Calculated properties

r2SCAN run on Cl7KMo2O2 in C2/c finished: largest single-site spin moment (m_max) = 0.462 Bohr magnetons
LDA run on TaNbP2 in C2 (remark: doubtful: it includes the strain energy of another functional's geometry) finished: E_f = -1.08 eV/atom
MACE-MPA-0 (machine-learned potential) run on Al3RuSc2 in P63/mmc finished: E_f = -0.65 eV/atom
HISS run on CaIn2Ga2 in I4/mmm, (100) surface, 9.1 Å film finished: calculated energy band gap = 0.00 eV